We ran r²SCAN on the (001) surface of Ti2RuPd2 (I4/mmm) and found that its surface energy is 1.80 J/m². We ran r2SCAN+D4 on the (0001) facet of La6(OH)2As5 (R-3m, no. 166) and found that its surface energy is 0.14 J/m². We ran r²SCAN on the (112) surface of W4BeB4 (C2/m) and found that its surface energy is 2.50 J/m². When the (001) surface of Li2CuAl4Si2 (I4/mmm) is calculated with r²SCAN, the surface energy is 0.40 J/m². We ran r²SCAN on the (10-10) facet of Ni2Ga2Ge (P-3m1, no. 164) (no spin) and found that its surface energy is 1.13 J/m². We ran r²SCAN on the (101) facet of W24N47Br (P1, no. 1) and found that its surface energy is 1.24 J/m². When the (130) facet of beta-Mn2GeO4 is calculated with r2SCAN+U (remark: may be polar), the surface energy is 1.14 J/m². We ran r²SCAN on the (21-30) surface of Y6Pt7Ag (R-3) and found that its surface energy is 1.27 J/m². We ran r2SCAN+rVV10 on the (001) facet of NdCoSi (P4/nmm, no. 129) (no spin) and found that its surface energy is 0.65 J/m². We ran r²SCAN on the (11-23) surface of Y3AlO6 (R-3) and found that its surface energy is 1.33 J/m². We ran r²SCAN on the (111) surface of PdIn (Pm-3m) and found that its surface energy is 1.01 J/m². When the (10-11) surface of Hf3SnN2 (P63/mmc) is calculated with r²SCAN, the surface energy is 1.63 J/m².